Simulation summary

| compound | case | functional | remark | result |
|---|---|---|---|---|
| Si(001)-2×1 surface without adsorbates | band of the Ge-H stretch of GeH bonded to three Si (one mode per cell) at the reacting site after the step GeH4(g) → GeH3* + H* (at neighbouring atoms of two dimers in one row (bare Ge and bare Ge)), 2.4 nm² cell | rev-vdW-DF2 | the product may have lower forms | bond length averaged over the stretching bonds 1.558 Å |
| amorphous SiO2 surface model (OH coverage = 4.1 nm⁻²) | band of the Si-O stretch of OH bonded to Si (mixed with the motion of the slab's own bonds; the higher in wavenumber of 2 such; one mode per cell) at the reacting site before the step O-H* + Si(nPr)Cl3 → O-Si(nPr)Cl2* + HCl, 1.5 nm² cell | GGA-PBEsol | one small patch, and a learned potential made the glass | bond length averaged over the stretching bonds 1.629 Å |
| bare β-Si3N4(0001) | band of the symmetric C-H stretch of CH2 bonded to C and N (one mode per cell) at the reacting site after the step Hf(NEtMe)4 → Hf(NEtMe)3* + NEtMe*, 1.5 nm² cell | r2SCAN+rVV10 | the product may have lower forms | bond length averaged over the stretching bonds 1.109 Å; longitudinal Cartesian force constant between the bonded atoms 25.5 eV/Å² |